Simulation summary

| formula | space group | case | expt. | functional | remark | result |
|---|---|---|---|---|---|---|
| (001)-oriented platinum surface | - | thickness t = 15.7 Å | Pt (Fm-3m): mean surface energy = 2.28 J/m² (at the melting point) | WC | doubtful: it includes the strain energy of another functional's geometry | E_surf 2.15 J m-2 |
| GaAlSe3 | R3c | - | - | PBE | - | V/N 21.6 Å³ per atom |
| Ti3W3Sb2 | R32, No. 155 | - | - | r2SCAN | - | near-Fermi-level density of states (DOS, window half-width ≈ 0.4 eV) 0.489 states/eV per atom |
| In6TeSe2S3 | Cm, No. 8 | nanosheet, 1-layer-thick film | - | HSE06 | - | calculated band gap Eg 2.39 eV |
| Mo6IrCu | P4/mmm | - | - | RPBE | - | near-Fermi-level density of states (DOS, window half-width ≈ 0.4 eV) 0.843 states/eV per atom |
| (001)-oriented ordered Hf0.5Ti0.5O2 surface | C2/m, No. 12 | thickness t = 19.5 Å | - | PBE | - | average nearest-neighbor distance ⟨dNN⟩ 1.906 Å; slab thickness d between the centres of the outermost atoms 19.34 Å; smallest interatomic separation 1.620 Å |
| mercury(II) sulfate | Pmn2_1, No. 31 | nanosheet, 2-layer slab | - | LDA | - | ionization potential 7.49 eV |
| α-TiNBr | Pmmn | sheet, 2 layers | - | r2SCAN+rVV10 | - | ionization potential 6.55 eV |
| (110)-oriented CuTlSe2 surface | I-42d, No. 122 | thickness t = 8.3 Å | - | SCAN | doubtful: it includes the strain energy of another functional's geometry | E_surf 0.33 J m-2 |
| ordered AlP0.25As0.75 | Pmm2, No. 25 | neutral arsenic antisite on the aluminum site (AsAl) (next to 2 As and 2 P), 32-atom supercell | - | revPBE+D3(BJ) | - | calculated HOMO-LUMO gap 0.376 eV |
| CuAu-ordered GaSb0.5As0.5 | - | - | - | PBE | - | G_Hill 32.46 GPa; Young's modulus (Voigt–Reuss–Hill average) 80.42 GPa; excess enthalpy over a mechanical mixture of F-43m GaSb and F-43m GaAs 30.54 meV atom⁻¹; ν_VRH 0.239; speed of sound (longitudinal, polycrystalline) 4.264 km/s; S-wave velocity of the polycrystalline material 2.498 km/s |
| (001)-oriented rocksalt hafnium(III) nitride surface | Fm-3m, No. 225 | thickness t = 9.0 Å | - | SevenNet-l3i5 (machine-learned potential) | - | E_surf 1.33 J m-2 |